First-principles data

According to binary-encounter-Bethe (BEB) theory on Hartree-Fock orbitals with an ωB97M-V threshold, gaseous ScH(NMe2)2 (name: bis(dimethylamido)hydridoscandium) (remark: not checked against measurements) has an electron-impact total ionization cross section (TICS) at 50 eV of 18.7 Å², an electron-impact total ionization cross section (TICS) at 70 eV of 19.8 Å², an electron-impact total ionization cross section (TICS) at 100 eV of 19.2 Å², an electron-impact total ionization cross section (TICS) at 200 eV of 15.3 Å², an electron-impact total ionization cross section (TICS) at 500 eV of 8.98 Å² and an electron-impact total ionization cross section (TICS) at 1000 eV of 5.45 Å².

According to binary-encounter-Bethe (BEB) theory on G0W0 levels//ωB97X-D3(BJ), gaseous Ag(PMe3) (name: (trimethylphosphine)silver) (remark: not checked against measurements) has an electron-impact total ionization cross section (TICS) at 50 eV of 19.7 Å², an electron-impact total ionization cross section (TICS) at 70 eV of 20.4 Å², an electron-impact total ionization cross section (TICS) at 100 eV of 19.6 Å², an electron-impact total ionization cross section (TICS) at 200 eV of 15.4 Å², an electron-impact total ionization cross section (TICS) at 500 eV of 9.08 Å² and an electron-impact total ionization cross section (TICS) at 1000 eV of 5.52 Å².

At the binary-encounter-Bethe (BEB) theory on G0W0 levels//ωB97X-D3(BJ) level, gaseous SiH2(NMe3) (name: dihydrido(trimethylamine)silicon) (remark: not checked against measurements) shows an electron-impact total ionization cross section (TICS) at 50 eV of 16.1 Å², an electron-impact total ionization cross section (TICS) at 70 eV of 16.5 Å², an electron-impact total ionization cross section (TICS) at 100 eV of 15.6 Å², an electron-impact total ionization cross section (TICS) at 200 eV of 11.9 Å², an electron-impact total ionization cross section (TICS) at 500 eV of 6.82 Å² and an electron-impact total ionization cross section (TICS) at 1000 eV of 4.09 Å².

At the binary-encounter-Bethe (BEB) theory on G0W0 levels//ωB97X-D3(BJ) level, gaseous Al(EtCp) (name: (ethylcyclopentadienyl)aluminium) (remark: not checked against measurements) shows an electron-impact total ionization cross section (TICS) at 50 eV of 20.8 Å², an electron-impact total ionization cross section (TICS) at 70 eV of 21.4 Å², an electron-impact total ionization cross section (TICS) at 100 eV of 20.3 Å², an electron-impact total ionization cross section (TICS) at 200 eV of 15.6 Å², an electron-impact total ionization cross section (TICS) at 500 eV of 8.91 Å² and an electron-impact total ionization cross section (TICS) at 1000 eV of 5.35 Å².